[r²SCAN+U] ScTaO₄ [Cmmm, No. 65]: computed band gap = 3.11 eV
[r²SCAN+rVV10] HgTe₃ [C2, No. 5]: computed band gap = 0.52 eV
[DFT-HSE06] InS4 [I-4]: computed band gap = 2.82 eV
[DFT-HSE06] NaAg₃Sc₄S₈ [C2, No. 5]: computed band gap = 2.08 eV
[HSE06+D3] LiBe₃NOF₈ [R3, No. 146]: computed band gap = 4.81 eV
[DFT-r2SCAN] CaGaN [P4/nmm]: computed band gap = 0.00 eV
[DFT-r2SCAN] Zr₃Ta₃C [Fd3̄m, No. 227]: computed band gap = 0.00 eV
[DFT-r2SCAN] ScAl9N10 [P3m1]: computed band gap = 3.57 eV